First-principles data

| Crystal | Space group | System | Method | net magnetic moment μ [μ_B/atom] |
|---|---|---|---|---|
| FePdB$_2$ | Amm2, No. 38 | -1.2% (001) biaxial strain | DFT-PBE | 0.4 |